Simulation summary

1. V-Al compound VAl10 (space group Fd-3m, cubic): DFT-r2SCAN highest phonon frequency 440 cm-1, mean phonon frequency 246 cm-1, Debye temperature of the mean phonon frequency 471 K, widest phonon gap 0 cm-1, zero point energy 45.7 meV/atom, isochoric specific heat at 298 K 0.753 J/(g K)
2. Sr2GeSe2S2 (space group Ama2, orthorhombic): r2SCAN+rVV10 highest phonon frequency 392 cm-1, highest longitudinal phonon frequency at gamma 392 cm-1, mean phonon frequency 165 cm-1, Debye temperature of the mean phonon frequency 317 K, widest phonon gap 60 cm-1, zero point energy 30.8 meV/atom
3. strontium calcium silver arsenide SrCaAg2As2 (space group P-3m1, trigonal): DFT-r2SCAN (remark: may be too low, without LO-TO splitting) highest phonon frequency 215 cm-1
4. Mg2SnGeP4 (space group I-4): DFT-r2SCAN highest phonon frequency 404 cm-1, highest longitudinal phonon frequency at gamma 404 cm-1, mean phonon frequency 243 cm-1, Debye temperature of the mean phonon frequency 466 K, widest phonon gap 0 cm-1, zero point energy 45.2 meV/atom
5. BiCdS2Br (space group C2/m, monoclinic): DFT-r2SCAN highest phonon frequency 307 cm-1, highest longitudinal phonon frequency at gamma 307 cm-1, mean phonon frequency 141 cm-1, Debye temperature of the mean phonon frequency 270 K, widest phonon gap 0 cm-1, zero point energy 26.2 meV/atom
6. cesium lanthanum iodide Cs3LaI6 (space group P42/m, tetragonal): r2SCAN+rVV10 highest phonon frequency 156 cm-1, highest longitudinal phonon frequency at gamma 156 cm-1, mean phonon frequency 61 cm-1, Debye temperature of the mean phonon frequency 117 K, widest phonon gap 17 cm-1, zero point energy 11.4 meV/atom
7. pyrochlore Y2Ir2O7: DFT-r2SCAN (remark: may be too low, without LO-TO splitting) highest phonon frequency 682 cm-1
8. CaPdTeO6 (space group P-31c, trigonal): DFT-r2SCAN highest phonon frequency 698 cm-1, highest longitudinal phonon frequency at gamma 696 cm-1, mean phonon frequency 395 cm-1, Debye temperature of the mean phonon frequency 758 K, widest phonon gap 130 cm-1, zero point energy 73.5 meV/atom